We ran HSE06 on a neutral S vacancy (site 7 of 8) in a sheet of SnTiNb2S8 (36-atom cell, from the pure elements) (remark: doubtful: it includes the strain energy of another functional's geometry) and found that its defect formation enthalpy ΔH_f is 1.19 eV.